| formula | space group | measured | functional | bulk modulus K [GPa] |
|---|---|---|---|---|
| ScAlO3 | R3c, No. 161 | ScAlO3 (orthorhombic perovskite, Pnma): bulk modulus 232 GPa (298 K) | rigid-ion Morse (force field) | 211 |